Simulation summary

crystal; space group; method; result
monoclinic NiZr2Ge; P2_1/m; r²SCAN+rVV10; mean density of states in a window of roughly ±0.2 eV centred on EF 0.830 states/eV per atom
tetragonal Au2RuZr; P4/mmm; r²SCAN+SOC; volume per atom 16.8 Å^3/atom
tetragonal Zn2Hg2MgSe5; I-4m2; rVV10; volume per atom 27.1 Å^3/atom
rhombohedral CuCoSr2; R3m; PBEsol+SOC; magnetic moment per atom 0.06 μ_B/atom